Simulation summary

Compound; Space group; Case; Method; CBM deformation potential E_def [eV]
LiScTe2; R-3m; temperature: 600, bands: hse06, carriers: electrons, doping: 19; strained cells' levels (r²SCAN, without spin-orbit coupling); 2.5
rhombohedral Bi2S3; R-3m; temperature: 300, bands: hse06, carriers: electrons, doping: 19; strained cells' levels (r²SCAN, without spin-orbit coupling); 4.3
SnSe2; R-3m; temperature: 300, bands: hse06, carriers: electrons, doping: 19; strained cells' levels (r²SCAN, without spin-orbit coupling); 2.2
trigonal Ba3Mg4Cd2As6; P31m; temperature: 300, bands: hse06, carriers: electrons, doping: 19; strained cells' levels (r²SCAN, without spin-orbit coupling); 2.3